* ordered Si₀.₂₅Sn₀.₅Ge₀.₂₅O₂ in #35: DFT-LDA volume 10.0 Å³ per atom
* ordered HgS₀.₂Se₀.₈ in #160, under uniaxial strain of -2% in the [0001] direction: PET-MAD-S 1.6 (machine-learned potential) volume 28.8 Å³ per atom
* Co₆MoAl in #123: DFT-LDA volume 10.6 Å³ per atom
* Sn₆Ni₂Co in #139, -1.6% (001) biaxial strain: DFT-LDA volume 18.9 Å³ per atom
* ordered MoS₁.₂₅Se₀.₇₅ in #6, -0.8% (001) biaxial strain: PBE+D3(BJ) volume 18.0 Å³ per atom
* ordered In₀.₅Al₀.₅As₀.₅Sb₀.₅ in #25, -1.2% (001) biaxial strain: GGA-PBE volume 29.1 Å³ per atom
* HfZrN in Pm: GGA-PBEsol volume 15.4 Å³ per atom
* Hf₃SSe₅ in #146, -1% (0001) biaxial strain: r²SCAN+D3(BJ) volume 24.3 Å³ per atom